DFT results

Q: What does DFT (r2SCAN) give for Ca2SnO4 (Imma, no. 74)?
A: The calculated least direct gap is 3.17 eV and the calculated band gap with spin-orbit coupling is 2.70 eV.
Experimentally, Ca2SnO4 (Pbam) has a band gap of 5.05 eV.

Q: What does DFT (r2SCAN) give for BiGaO3 (Pmc21, no. 26)?
A: The static dielectric constant is 50.

Q: What does DFT (r2SCAN) give for TiW (Fd-3m)?
A: The mean linear thermal expansion (100 K) is 3.1 ppm/K, the mean linear thermal expansion (200 K) is 4.3 ppm/K, the mean linear thermal expansion (300 K) is 4.6 ppm/K, the mean linear thermal expansion (400 K) is 4.6 ppm/K, the mean linear thermal expansion (500 K) is 4.6 ppm/K and the mean linear thermal expansion (700 K) is 4.6 ppm/K.

Task: estimate the DFT (r2SCAN) result for Mo3NiB3 (Cmcm, no. 63).
Answer: plasma energy (a) 3.6 eV, plasma energy (b) 4.1 eV and plasma energy (c) 3.9 eV

Q: What does DFT (r2SCAN) give for BiMg2GaO6 (R3, no. 146)?
A: The largest shear thickness coupling k2 is 2.3 %, the largest clamped film e31f is 0.49 C/m² and the largest harvesting figure is 2.1 GPa.

Q: What does DFT (r2SCAN) give for SrS3 (P-421m)?
A: The band gap's slope at 300 K (by thermal expansion) is 0.00 meV/K, the band gap's zero point shift (by thermal expansion) is -1 meV and the band gap's shift at 300 K (by thermal expansion) is -1 meV.

Task: estimate the DFT (r2SCAN) result for BeSnN2 (Pna21, no. 33) (T/K = 600).
Answer: cubic forces at classical thermal displacements percent of harmonic 19, four phonon percent of heat carrying phonons scattering 4 and tunnelling percent of conductivity 5

Q: What does DFT (r2SCAN) give for CaMg2WN4 (Pmn21, no. 31) (T/K = 600)?
A: The median free path (heat carriers) is 46 nm, the median speed (heat carriers) is 3.2 km/s and the median lifetime (heat carriers) is 12 ps.

Q: What does r2SCAN + spin-orbit coupling give for electrons in chalcopyrite CdSnAs2 (I-42d) (remark: The undoped crystal's own electrons and holes change the coefficient by 10 μV/K or more up to 10¹⁸ per cm³ at 600 K and up to 10¹⁹ at 900 K, and the second set's often at heavier doping and lower temperature too. Those values hang on the gap, and on giving electrons and holes the same relaxation time. r2SCAN usually makes a gap too narrow. HSE06 gives these bands a gap of 0.25 eV)?
A: The Seebeck coefficient at 900 K (doping 1e+18 per cm³) is -63 μV/K and the Seebeck coefficient at 900 K (doping 1e+19 per cm³) is -89 μV/K.

Q: What does r2SCAN and HSE06 give for Gd3NbO7 (Pnma, no. 62)?
A: The strongest infrared line is 236 cm-1, the strongest infrared line's intensity is 2430 km/mol, the total infrared intensity is 13349 km/mol and the highest polar longitudinal frequency is 874 cm-1.

Q: What does r2SCAN+U give for BiMnWO6 (Cc, no. 9) (T/K = 300)?
A: The cubic forces at classical thermal displacements percent of harmonic is 15, the four phonon percent of heat carrying phonons scattering is 11 and the tunnelling percent of conductivity is 26.

Task: estimate the r2SCAN + spin-orbit coupling result for holes in Pb3ZrTi2O9 (Pmm2, no. 25).
Answer: highest power factor over relaxation time (300 K) 7.0 ×10¹⁰ W/(m K² s), highest power factor over relaxation time (600 K) 19 ×10¹⁰ W/(m K² s) and highest power factor over relaxation time (900 K) 31 ×10¹⁰ W/(m K² s)